Calculated properties

With AM05, we obtain for Mg2YNi2 (space group I4/mmm, #139) a cell volume per atom of 18 A^3/atom. With r2SCAN+D3(BJ), we obtain for AgH4WNS4 (space group I-4) a cell volume per atom of 17 A^3/atom. Calculations on AlB2-type VB2 (space group P6/mmm, #191) with DFT-PBEsol yield a DOS within ~0.4 eV of EF of 0.388 states/eV per atom, an unscreened plasma energy averaged over polarisation directions of 6.147 eV, a basal-plane Drude plasma energy ħω_p of 5.849 eV, a c-axis Drude plasma frequency of 6.705 eV, a directionally averaged resistivity–mean free path product of 7.123 10⁻¹⁶ Ω m² and a product of resistivity and electron mean free path in the ab plane of 7.625 10⁻¹⁶ Ω m². With DFT (LDA), we obtain for S (space group Cmme, #67) (at 2 GPa) a minimum optical phonon frequency ω_min at the Γ point (imaginary modes negative) of 96.58 cm-1. With WC, we obtain for SnCu (space group Cmcm) a DOS within ~0.2 eV of EF of 0.337 states/eV per atom and an average electron speed at the Fermi level of 10.87 10⁵ m/s. With B1WC, we obtain for Ba2ZnSeO6 (space group Fm-3m, #225) (+2.4% biaxial strain in the (001) plane) a calculated bandgap energy of 1.3 eV. Calculations on Li2ReBr4Cl2 (space group P-1) with optB86b-vdW (remark: not the ground state) yield a total magnetic moment per atom of 0.3 μ_B/atom. With DFT-PBEsol, we obtain for Al2AsSb (space group R3m, #160) a calculated bandgap energy of 0.4 eV. Calculations on In4AlAs5 (space group R3m) with OFR2 (remark: doubtful: the gap is so narrow that the bands may be inverted) yield a harmonic average of the effective mass of holes over crystal directions of 0.049 m0. With vdW-DF-cx, we obtain for HfAl5 (space group Cmmm, #65) (+2% uniaxial strain along [001], other dimensions held) a DOS within ~0.2 eV of EF of 0.543 states/eV per atom, a strain energy per atom of 2.829 meV/atom and a stress along the uniaxial loading direction (positive for tension) of 2.623 GPa. Calculations on LiAgAsCl6 (space group C2, #5) with r2SCAN+SOC yield a calculated bandgap energy of 0.0 eV. With hybrid DFT (HSE06), we obtain for Mo2Ti3Mn (space group R-3m, #166) a cell volume per atom of 15 A^3/atom. Calculations on AlW4 (space group I4/m) with SG4 yield a cell volume per atom of 16 A^3/atom. Calculations on Sr2IrRuFe2Si4 (space group C222) with DFT (r2SCAN) (remark: doubtful) yield a minimum optical phonon frequency ω_min at the Γ point (imaginary modes negative) of 118.1 cm-1. With r2SCAN+SOC, we obtain for Ti2S (space group P-3m1) (on the lattice of Zr2S) (remark: doubtful) an average electron speed at the Fermi level of 1.987 10⁵ m/s. Calculations on Sr2Ca2Sb2S (space group I4/mmm, #139) with hybrid DFT (HSE06) yield a minimum optical phonon frequency ω_min at the Γ point (imaginary modes negative) of 47.17 cm-1. Calculations on KRbNa2ZrS3Se (space group Cm) with DFT-PBEsol (remark: doubtful: the cells may differ in a second way, such as a distortion that only some of them made, so their differences needn't come from the stated change) yield a mean clamped-ion dielectric constant of 3.056. Calculations on IrAg2CuAl4 (space group P3m1, #156) (-1.6% uniaxial strain along [11-20]) with DFT (r2SCAN) (remark: without LO-TO splitting) yield a highest-frequency Γ mode without LO–TO splitting of 389 cm-1. With DD-r2SCANH, we obtain for NaLiHfF6 (space group P312) a calculated bandgap energy of 13.8 eV. Calculations on TiPdSi (space group Pnma) with DFT-PBEsol yield a bulk modulus B0 of 182 GPa. With OFR2, we obtain for ZrRuZn2 (space group P4/mmm, #123) (on the lattice of ZrRuAu2) (remark: doubtful) an average electron speed at the Fermi level of 4.155 10⁵ m/s. With AM05, we obtain for Zr2RuSi2 (space group Immm) (+1% uniaxial strain along [001]) a DOS within ~0.2 eV of EF of 0.563 states/eV per atom, a strain energy per atom of 1.448 meV/atom and a stress along the uniaxial loading direction (positive for tension) of 2.792 GPa. With DFT (LDA), we obtain for Ag2ZnSiSe4 (space group Pmn2_1, #31) a harmonic average of the effective mass of holes over crystal directions of 0.515 m0. With SG4, we obtain for Mg4NbS5 (space group I4/m) a cell volume per atom of 17 A^3/atom.